Simulation summary

When one impact of a neutral 25 eV Br atom on HfO2(-111) (monoclinic, clean surface) (incident along the normal, aimed at a point 0.1 Å from the highest Hf atom, on a line that passes 1.69 Å from O at the top and 0.10 Å from Hf 0.9 Å below the top, slab at 0 K) is calculated with r2SCAN molecular dynamics (remark: not checked against measurements; one trajectory, not a mean), the exit angle of the reflected Br (from the normal) is 14 degrees and the scattering angle of the reflected Br (from its incident direction) is 166 degrees.